Calculated properties

According to r2SCAN shifted to the HSE06 gap, La₂BiInO₇ (space group Imma) has a computed onset–gap separation (E_onset − E_gap) of 0.55 eV, an E_onset (direct absorption, α = 10/μm) of 3.33 eV, an α_dir(589 nm) of 0.00 per μm and a photovoltaic efficiency limit of a 0.5 μm film from direct optical transitions of 7.0 %.
At the r2SCAN shifted to the HSE06 gap level, Cu₂ZnSiTe₂Se₂ (space group Fmm2) shows a computed onset–gap separation (E_onset − E_gap) of 0.35 eV, an E_onset (direct absorption, α = 10/μm) of 2.31 eV, an α_dir(589 nm) of 7.8 per μm and a photovoltaic efficiency limit of a 0.5 μm film from direct optical transitions of 23.0 %.
At the r2SCAN shifted to the HSE06 gap level, La₃CuAl₂O₉ (space group P3̄m1) shows a computed onset–gap separation (E_onset − E_gap) of 0.30 eV, an E_onset (direct absorption, α = 10/μm) of 3.03 eV, an α_dir(589 nm) of 0.00 per μm and a photovoltaic efficiency limit of a 0.5 μm film from direct optical transitions of 7.2 %.
According to r2SCAN shifted to the HSE06 gap, Ag₂SiO₃ (silver metasilicate) (space group P2₁2₁2₁) has a computed onset–gap separation (E_onset − E_gap) of 0.49 eV, an E_onset (direct absorption, α = 10/μm) of 4.09 eV, an α_dir(589 nm) of 0.12 per μm and a photovoltaic efficiency limit of a 0.5 μm film from direct optical transitions of 11.6 %.
According to r2SCAN+rVV10 shifted to the HSE06 gap, Sr₂AcPaSb₄ (space group P2/m) has a computed onset–gap separation (E_onset − E_gap) of 0.16 eV, an E_onset (direct absorption, α = 10/μm) of 1.13 eV, an α_dir(589 nm) of 36 per μm and a photovoltaic efficiency limit of a 0.5 μm film from direct optical transitions of 12.7 %.
According to r2SCAN shifted to the HSE06 gap, CrV₄S₈ (space group P6₃/mmc) has a computed onset–gap separation (E_onset − E_gap) of 0.01 eV, an E_onset (direct absorption, α = 10/μm) of 1.06 eV, an α_dir(589 nm) of 36 per μm and a photovoltaic efficiency limit of a 0.5 μm film from direct optical transitions of 30.8 %.
At the r2SCAN shifted to the HSE06 gap level, Nb₂NiOsSn₂ (space group I4̄2d) shows a computed onset–gap separation (E_onset − E_gap) of 0.65 eV, an E_onset (direct absorption, α = 10/μm) of 1.57 eV, an α_dir(589 nm) of 66 per μm and a photovoltaic efficiency limit of a 0.5 μm film from direct optical transitions of 11.5 %.
According to r2SCAN+rVV10 shifted to the HSE06 gap, Ag(O₂)₂F (space group C2/m) has a computed onset–gap separation (E_onset − E_gap) of 0.00 eV, an E_onset (direct absorption, α = 10/μm) of 2.64 eV, an α_dir(589 nm) of 0.00 per μm and a photovoltaic efficiency limit of a 0.5 μm film from direct optical transitions of 12.8 %.
According to r2SCAN+rVV10 shifted to the HSE06 gap, C₁₃H₁₂N₄O₃S (space group P2₁/m) has a computed onset–gap separation (E_onset − E_gap) of 0.12 eV, an E_onset (direct absorption, α = 10/μm) of 2.67 eV, an α_dir(589 nm) of 0.00 per μm and a photovoltaic efficiency limit of a 0.5 μm film from direct optical transitions of 8.8 %.
At the r2SCAN shifted to the HSE06 gap with spin–orbit coupling level, Ba₄BiAsO (space group I4mm) shows a computed onset–gap separation (E_onset − E_gap) of 0.10 eV, an E_onset (direct absorption, α = 10/μm) of 1.98 eV, an α_dir(589 nm) of 13 per μm and a photovoltaic efficiency limit of a 0.5 μm film from direct optical transitions of 22.5 %.
At the r2SCAN+rVV10 shifted to the HSE06 gap level, MoO3 (space group Pc) shows a computed onset–gap separation (E_onset − E_gap) of 0.99 eV, an E_onset (direct absorption, α = 10/μm) of 3.96 eV, an α_dir(589 nm) of 0.00 per μm and a photovoltaic efficiency limit of a 0.5 μm film from direct optical transitions of 3.6 %.
At the r2SCAN shifted to the HSE06 gap level, LiBiSe₂ (space group R3̄m) shows a computed onset–gap separation (E_onset − E_gap) of 0.45 eV, an E_onset (direct absorption, α = 10/μm) of 2.49 eV, an α_dir(589 nm) of 1.3 per μm and a photovoltaic efficiency limit of a 0.5 μm film from direct optical transitions of 20.6 %.
At the r2SCAN+U shifted to the HSE06 gap level, SrUMoO₆ (space group C2/c) shows a computed onset–gap separation (E_onset − E_gap) of 0.16 eV, an E_onset (direct absorption, α = 10/μm) of 2.68 eV, an α_dir(589 nm) of 2.4 per μm and a photovoltaic efficiency limit of a 0.5 μm film from direct optical transitions of 18.9 %.
According to r2SCAN+rVV10 shifted to the HSE06 gap, RbIn₂TaBr₈ (space group P2/m) has a computed onset–gap separation (E_onset − E_gap) of 0.19 eV, an E_onset (direct absorption, α = 10/μm) of 1.18 eV and a photovoltaic efficiency limit of a 0.5 μm film from direct optical transitions of 24.1 %.
According to r2SCAN+U shifted to the HSE06 gap, RaSr2CoO5 (space group I4/mcm) has a computed onset–gap separation (E_onset − E_gap) of 0.09 eV, an E_onset (direct absorption, α = 10/μm) of 1.70 eV, an α_dir(589 nm) of 14 per μm and a photovoltaic efficiency limit of a 0.5 μm film from direct optical transitions of 28.1 %.
According to r2SCAN shifted to the HSE06 gap with spin–orbit coupling, Bi₄SnS₇ (space group P3̄m1) has a computed onset–gap separation (E_onset − E_gap) of 0.26 eV, an E_onset (direct absorption, α = 10/μm) of 1.40 eV, an α_dir(589 nm) of 29 per μm and a photovoltaic efficiency limit of a 0.5 μm film from direct optical transitions of 13.3 %.
According to r2SCAN shifted to the HSE06 gap, NaEu(SO₄)₂ (space group P2₁/m) has a computed onset–gap separation (E_onset − E_gap) of 0.05 eV, an E_onset (direct absorption, α = 10/μm) of 2.68 eV, an α_dir(589 nm) of 0.00 per μm and a photovoltaic efficiency limit of a 0.5 μm film from direct optical transitions of 10.2 %.
At the r2SCAN shifted to the HSE06 gap level, ZnTeO₄ (space group Pbcn) shows a computed onset–gap separation (E_onset − E_gap) of 0.53 eV, an E_onset (direct absorption, α = 10/μm) of 3.99 eV, an α_dir(589 nm) of 0.00 per μm and a photovoltaic efficiency limit of a 0.5 μm film from direct optical transitions of 5.8 %.
At the r2SCAN shifted to the HSE06 gap level, T′-La2CuO4 (space group I4/mmm) shows a computed onset–gap separation (E_onset − E_gap) of 0.68 eV, an E_onset (direct absorption, α = 10/μm) of 3.02 eV, an α_dir(589 nm) of 0.00 per μm and a photovoltaic efficiency limit of a 0.5 μm film from direct optical transitions of 4.7 %.
At the r2SCAN+rVV10 shifted to the HSE06 gap level, Li4TbHo3Te8 (space group R-3m) (remark: 4f levels left out) shows a computed onset–gap separation (E_onset − E_gap) of 1.25 eV, an E_onset (direct absorption, α = 10/μm) of 2.88 eV, an α_dir(589 nm) of 0.014 per μm and a photovoltaic efficiency limit of a 0.5 μm film from direct optical transitions of 3.9 %.
At the r2SCAN shifted to the HSE06 gap with spin–orbit coupling level, Na3BaSr2Bi3 (space group Amm2) shows a computed onset–gap separation (E_onset − E_gap) of 0.22 eV, an E_onset (direct absorption, α = 10/μm) of 1.56 eV, an α_dir(589 nm) of 28 per μm and a photovoltaic efficiency limit of a 0.5 μm film from direct optical transitions of 11.1 %.
At the r2SCAN+U shifted to the HSE06 gap level, FeV₂O₆ (space group C2/m) shows a computed onset–gap separation (E_onset − E_gap) of 0.19 eV, an E_onset (direct absorption, α = 10/μm) of 3.45 eV, an α_dir(589 nm) of 0.73 per μm and a photovoltaic efficiency limit of a 0.5 μm film from direct optical transitions of 16.8 %.
According to r2SCAN shifted to the HSE06 gap, CaGeIrO6 (space group P-31c) has a computed onset–gap separation (E_onset − E_gap) of 0.18 eV, an E_onset (direct absorption, α = 10/μm) of 2.14 eV, an α_dir(589 nm) of 5.5 per μm and a photovoltaic efficiency limit of a 0.5 μm film from direct optical transitions of 22.2 %.
At the r2SCAN+U shifted to the HSE06 gap level, Sr3FeTa2O9 (space group C2/m) shows a computed onset–gap separation (E_onset − E_gap) of 0.53 eV, an E_onset (direct absorption, α = 10/μm) of 5.18 eV, an α_dir(589 nm) of 0.00 per μm and a photovoltaic efficiency limit of a 0.5 μm film from direct optical transitions of 10.2 %.